Crystal; Space group; System; Theory; Remark; Net p spin on the atom (in its PAW sphere) [electrons]
monoclinic ZrO2; -; La–Ti complex (La_Zr–Ti_Zr), charge 0, spin 1/2, about C1 symmetry, nucleus: O with 3 Zr at 2.05 to 2.18 Å, 2.71 Å from the atom with the most spin; HSE; a lower, rearranged state exists; 0.018
monoclinic HfO2; P21/c; Si on Hf's site next to Sn on Hf's site, charge -1, spin 1/2, about C1 symmetry, nucleus: O with 3 Hf at 2.16 to 2.21 Å, 1 Sn at 2.28 Å and 1 O at 2.48 Å, 2.28 Å from the atom with the most spin; HSE; this charge is never the stable one; 0.087